- η-uranyl oxide, Se<sub>O</sub> defect (site 1 of 3), 1 of 24 replaced: HSE06 hybrid DFT (remark: doubtful: it includes the strain energy of another functional's geometry) substitution energy E<sub>sub</sub> 4.6 eV
- SrMg2F6 (P-31m): HSE06 hybrid DFT a-axis length 5.247 Å, c 5.199 Å